At the DFT-r2SCAN level, Co5CrAs [P4/mmm] shows a number of 4p electrons per arsenic atom in filled states of 3.9 and a normalized first moment of the occupied As 4p projected density of states about EF of -5.09 eV.

According to DFT-r2SCAN, Zn4CuPt3Ba2 [P-4m2] has a number of 5p electrons per barium atom in filled states of 6.0, a normalized first moment of the occupied Ba 5p projected density of states about EF of -13.40 eV, a number of 5d electrons per platinum atom in filled states of 9.5, a normalized first moment of the occupied Pt 5d projected density of states about EF of -2.96 eV, a number of 3d electrons per copper atom in filled states of 9.9 and a normalized first moment of the occupied Cu 3d projected density of states about EF of -2.92 eV.

At the DFT-r2SCAN level, Hf4BCS2 [P2/m] shows a number of 3p electrons per sulfur atom in filled states of 4.7 and a normalized first moment of the occupied S 3p projected density of states about EF of -5.41 eV.

According to DFT-r2SCAN, Sn3AgZr5 [P63/mcm] has a number of 5p electrons per tin atom in filled states of 3.0 and a normalized first moment of the occupied Sn 5p projected density of states about EF of -2.61 eV.

According to r²SCAN+U, MgV2O5B [Pbam] has a number of 3d electrons per vanadium atom in filled states of 3.3, a vanadium 3d band centre (filled states only, valence band top at zero) of -2.22 eV, a number of 2p electrons per boron atom in filled states of 1.0, a boron 2p band centre (filled states only, valence band top at zero) of -7.58 eV, a number of 2p electrons per oxygen atom in filled states of 5.1 and an oxygen 2p band centre (filled states only, valence band top at zero) of -5.62 eV.

At the DFT-r2SCAN level, MgScY [Cmcm] shows a number of 4d electrons per yttrium atom in filled states of 2.5, a normalized first moment of the occupied Y 4d projected density of states about EF of -1.09 eV, a number of 3d electrons per scandium atom in filled states of 1.8 and a normalized first moment of the occupied Sc 3d projected density of states about EF of -0.87 eV.

According to DFT-r2SCAN, zirconium tungstate [Pmn21] has a number of 4d electrons per zirconium atom in filled states of 1.6, a zirconium 4d band centre (filled states only, valence band top at zero) of -3.26 eV, a number of 5d electrons per tungsten atom in filled states of 3.1, a tungsten 5d band centre (filled states only, valence band top at zero) of -3.62 eV, a number of 2p electrons per oxygen atom in filled states of 4.8 and an oxygen 2p band centre (filled states only, valence band top at zero) of -2.06 eV.

According to r²SCAN+rVV10, AuAgBa2As2 [P-6m2] has a number of 5p electrons per barium atom in filled states of 6.0, a normalized first moment of the occupied Ba 5p projected density of states about EF of -13.90 eV, a number of 4d electrons per silver atom in filled states of 9.8, a normalized first moment of the occupied Ag 4d projected density of states about EF of -5.25 eV, a number of 5d electrons per gold atom in filled states of 9.7 and a normalized first moment of the occupied Au 5d projected density of states about EF of -4.99 eV.

According to DFT-r2SCAN, LiPrHf2N4 [Cmcm] has a number of 5d electrons per praseodymium atom in filled states of 1.5, a praseodymium 5d band centre (filled states only, valence band top at zero) of -2.60 eV, a number of 5d electrons per hafnium atom in filled states of 2.0, a hafnium 5d band centre (filled states only, valence band top at zero) of -3.10 eV, a number of 2p electrons per nitrogen atom in filled states of 4.2 and a nitrogen 2p band centre (filled states only, valence band top at zero) of -2.44 eV.

At the DFT-r2SCAN level, PtNaIO6 [P-31c] shows a number of 5d electrons per platinum atom in filled states of 7.6, a platinum 5d band centre (filled states only, valence band top at zero) of -3.48 eV, a number of 5p electrons per iodine atom in filled states of 1.5, an iodine 5p band centre (filled states only, valence band top at zero) of -6.77 eV, a number of 2p electrons per oxygen atom in filled states of 4.9 and an oxygen 2p band centre (filled states only, valence band top at zero) of -3.26 eV.

According to DFT-r2SCAN, ZnPt4Ca2Si3 [P-4m2] has a number of 5d electrons per platinum atom in filled states of 9.1, a normalized first moment of the occupied Pt 5d projected density of states about EF of -4.13 eV, a number of 3d electrons per zinc atom in filled states of 10, a normalized first moment of the occupied Zn 3d projected density of states about EF of -7.62 eV, a number of 3p electrons per silicon atom in filled states of 3.1 and a normalized first moment of the occupied Si 3p projected density of states about EF of -4.01 eV.

At the DFT-r2SCAN level, GaPd2Ce [Pnma] shows a number of 5d electrons per cerium atom in filled states of 2.1, a normalized first moment of the occupied Ce 5d projected density of states about EF of -2.59 eV, a number of 4f electrons per cerium atom in filled states of 1.2, a normalized first moment of the occupied Ce 4f projected density of states about EF of -0.40 eV, a number of 4d electrons per palladium atom in filled states of 9.2 and a normalized first moment of the occupied Pd 4d projected density of states about EF of -3.31 eV.